We ran HSE on the calcium–niobium complex (Ca(Hf)–Nb(Hf)) in monoclinic hafnia (P2_1/c) (charge 0, spin 1/2, about C1 symmetry, nucleus: Hf with 7 O at 2.04 to 2.22 Å, 2.21 Å from the atom with the most spin) (remark: this charge is never the stable one; the isotropic part lacks core polarization) and found that its isotropic hyperfine coupling constant of ¹⁷⁷Hf is -15.2 MHz and its axial part (A∥ − A_iso)/2 of the ¹⁷⁷Hf hyperfine tensor is -0.67 MHz.